Computed values

[r²SCAN+U] FrNp2F8 (space group C2/m): nearest neighbours (Np–F) = 2.33 Å, nearest neighbours (Fr–F) = 3.05 Å
[r²SCAN with spin–orbit coupling] AuAgSe (space group Cmcm, No. 63): valence spin splitting = 0.00 meV, valence spin splitting coefficient α = 0.00 eV Å, conduction spin splitting = 0.00 meV, conduction spin splitting coefficient α = 0.00 eV Å
[r²SCAN+rVV10] Cm(NO3)(SO4)·3H2O (space group P21/m, No. 11): volume = 9.8 Å³/atom
[r²SCAN] Rh2MnTe2Se2 (space group C2/m, No. 12): field gradient Vzz (Te) = -8.48 ×10²¹ V/m², field gradient's asymmetry (Te) = 0.47, field gradient Vzz (Se) = -5.09 ×10²¹ V/m², field gradient's asymmetry (Se) = 0.15
[r²SCAN] Mg4LaCa3 (space group P4/mmm, No. 123): shear modulus = 15.2 GPa, Young's modulus = 38.6 GPa, Poisson ratio = 0.27, density = 2.35 g/cm³, hydrostatic bulk modulus = 28.1 GPa, universal anisotropy index = 3.6
[r²SCAN+rVV10] W2VSe2S4 (space group P3m1, No. 156): density = 6.72 g/cm³
[r²SCAN+U] SrMg30FeO32 (space group P4/mmm): shear modulus = 123 GPa, Young's modulus = 295 GPa, Poisson ratio = 0.20, density = 3.74 g/cm³, hydrostatic bulk modulus = 162 GPa, universal anisotropy index = 0.13
[r²SCAN] InPdPt2 (space group P4/mmm, No. 123): states at the Fermi level per eV per atom of its element (Pt 5d) = 0.91, states at the Fermi level per eV per atom of its element (Pd 4d) = 0.94, states at the Fermi level per eV per atom of its element (In 5s) = 0.18, states at the Fermi level per eV per atom of its element (In 5p) = 0.11
[HSE06] Y2Ge2O7 (space group P-1, No. 2): theoretical least direct gap = 5.52 eV, theoretical band gap with spin-orbit coupling = 5.37 eV
[r²SCAN] NaSr2OsO6 (space group P21/c): resistivity times mean free path along worst axis = 647 ×10⁻¹⁶ Ω m², spin polarisation of current = 100 %
[r²SCAN] IrRuTiSc (space group F-43m, No. 216): plasma frequency = 2.10 eV, rms Fermi velocity = 5.09 ×10⁵ m/s, resistivity times mean free path = 60.5 ×10⁻¹⁶ Ω m²
[r²SCAN] ZrGaF5 (space group P21/c, No. 14): electron mass (along c) = 2.0 m_e, electron mass (along b) = 3.0 m_e, electron mass (normal to the bc plane) = 16 m_e